Task: estimate the HSE06 result for Re on Hf's site in HfO2 in Pca21 (remark: spin-orbit coupling matters here, and is left out; less sure for a partly filled d or f shell; the host's gap may be too narrow).
Answer: acceptor ionization energy (0/−1) 4.43 eV and E_c − ε(0/−1) 1.64 eV